{"formula": "HfPdNiAl", "sg": "P3̄m1", "xc": "MACE-MPA-0 (machine-learned potential)", "average volume per atom [Å^3/atom]": 15.8}